Mo (space group Im-3m), cleavage through a sheet of Fe on Mo sites in the (100) plane, 2.52 Fe per nm² or 1 per 4 primitive cells of the plane, neutral cell, cut between atomic planes 1.58 Å apart
functional: r2SCAN+rVV10 on r2SCAN geometries
remark: the same calculation in r2SCAN missed its lab check; not fully relaxed; r2SCAN probably overstates the clean faces' magnetism
segregation energy per Fe atom from the bulk to the relaxed fracture surface (negative for an embrittler): -0.97 eV
relative change in relaxed work of separation with respect to the pure crystal: -5.2 %